| crystal | case | method | remark | total energy minus that of the monoclinic film [meV per formula unit] |
|---|---|---|---|---|
| antipolar Pbca-ZrO$_2$ with 6.25% of the host cations replaced by silicon | ε$_{xx}$ = ε$_{yy}$ = +2% referred to the polar phase's (001) plane, this phase's own lowest-energy orientation, one SQS realization, Zr$_{30}$Si$_2$O$_{64}$ | GGA-PBEsol | not checked against measurements | 105.4 |
| tetragonal (P42/nmc) Hf$_{0.5}$Zr$_{0.5}$O$_2$ doped with 6.25 at.% Ge (cation basis) | ε$_{xx}$ = ε$_{yy}$ = +3% referred to the polar phase's (111) plane, this phase's own lowest-energy orientation, one SQS realization, Hf$_{15}$Zr$_{15}$Ge$_2$O$_{64}$ | r²SCAN | the same calculation in r2SCAN+rVV10 missed its lab check; the tetragonal cell is distorted, and is tetragonal only on average | 9.4 |
| tetragonal (P42/nmc) Hf$_{0.5}$Zr$_{0.5}$O$_2$ doped with 6.25 at.% Si (cation basis) | ε$_{xx}$ = ε$_{yy}$ = +1% referred to the polar phase's (001) plane, this phase's own lowest-energy orientation, one SQS realization, Hf$_{15}$Zr$_{15}$Si$_2$O$_{64}$ | r²SCAN | the same calculation in r2SCAN+rVV10 missed its lab check; the tetragonal cell is distorted, and is tetragonal only on average | 29.5 |
| tetragonal P42/nmc Hf$_{0.5}$Zr$_{0.5}$O$_2$ with Ga substituting 6.25% of the cation sites and charge-compensating vacancies on 1.56% of the O sites | ε$_{xx}$ = ε$_{yy}$ = -2% referred to the polar phase's (111) plane, this phase's own lowest-energy orientation, one SQS realization, Hf$_{15}$Zr$_{15}$Ga$_2$O$_{63}$ | r2SCAN+rVV10 | this method missed its lab check; the monoclinic phase is strongly distorted; the tetragonal cell is distorted, and is tetragonal only on average | -23.3 |